First-principles data

r2SCAN meta-GGA run on V_O + Cl near the Al₂O₃/Al₀.₂₅Ga₀.₇₅N(0001) interface, interface 1, Al₀.₂₅Ga₀.₇₅N (0001) (Ga face)/amorphous Al₂O₃, d = 0.8 Å into the Al₂O₃ (remark: one site in one model; a nearby site is lower; a lower state of another sort isn't counted; a lower structure may be missing; not checked against measurements) finished: chlorine binding energy referenced to the free atom (Fermi energy at the Al₀.₂₅Ga₀.₇₅N valence-band maximum, positive if favourable) = 1.23 eV, binding energy relative to an isolated Cl atom with the Fermi level at midgap of Al₀.₂₅Ga₀.₇₅N (positive = bound) = 2.68 eV
HSE06 hybrid DFT run on nitrogen-vacancy–chlorine complex near the interface of SiO₂-capped polar GaN, 1.3 Å inside GaN from interface 1, SiO₂/GaN on the (0001) Ga face (remark: one site in one model; the defect moves or rebonds away from this site; not checked against measurements) finished: Cl binding energy at fixed charge state q = +1 (free-atom reference, positive = bound) = 1.83 eV
r2SCAN meta-GGA run on vacant O site with Cl introduced at the defect near the boundary between Si₄O₅N₂ and (001)-oriented Si, 0.3 Å from interface 1 on the amorphous Si₄O₅N₂ side (remark: one site in one model; not checked against measurements) finished: energy required to remove Cl as a free atom with EF at the top of the Si valence band = 2.22 eV